First-principles data

ZrRhSn in P-62c, no. 190, Pb replacing Sn, 1 out of 12; SevenNet-0 (machine-learned potential); substitution energy: 0.96 eV
Rb2KPdF6 in I4/m, no. 87, neutral missing F atom (2-fold site), simulation box of 30 atoms; HSE03; density of states within about 0.4 eV of the Fermi level: 0.193 states/eV per atom
Sn5BiSe6(010) surface in C2/m, no. 12, t_film = 18.6 Å; vdW-DF-C09; work function: 3.83 eV
Ta2WMn(001) surface in Pmma, no. 51, t_film = 8.8 Å; PBEsol+DMFT; largest lasting moment of a d shell in the paramagnet: 0.235 μB; largest instantaneous moment of a d shell: 1.856 μB; mass enhancement of the quasiparticles: 1.125